Computed values

D019 Rh₃Mo (space group No. 194)
functional: time-dependent LDA
main peak of electron energy loss by TDDFT: 29.2 eV

monoclinic Cd₃HgSe₄ (space group No. 12)
functional: r2SCAN
formation energy: -0.53 eV per atom